Computed values

3C-silicon carbide (space group No. 216)
functional: PET-OMAD-S (machine-learned potential)
energy relative to the P3m1 structure: -208.9 meV/atom

orthorhombic lanthanum scandate (space group No. 62)
functional: SevenNet-0 (machine-learned potential)
energy relative to the P3m1 structure: -201.0 meV/atom